First-principles data

MACE-MPA-0 (machine-learned potential) predicts that Sr2IrZn (R3m, rhombohedral) has a shear modulus (Hill average) of 12.34 GPa, a Young's modulus (Hill average) of 31.85 GPa, an elastic constant C11 of 72.28 GPa, an elastic constant C12 of 34.37 GPa, an elastic constant C13 of 7.08 GPa and an elastic constant C33 of 26.71 GPa. HSE06+D3(BJ) gives Pt4Te3SSe4 (Cm) a calculated band gap of 0.00 eV. DFT-PBEsol predicts that Ga3AlN3P (P3m1) has an elastic Debye temperature of 531.3 K. DFT (LDA) predicts that palmierite (K2PbS2O8) has a formation energy of -2.06 eV/atom.